DFT results

Co10TiAl (#44); GGA-PBEsol; mixing enthalpy with respect to P-62m Co5Al and P-62m Co5Ti: 5.757 meV/atom; Voigt-Reuss-Hill Poisson ratio ν_VRH: 0.316; speed of sound (longitudinal, polycrystalline): 6.340 km s⁻¹; isotropic aggregate VS: 3.288 km s⁻¹; Debye temperature derived from elastic moduli: 495.6 K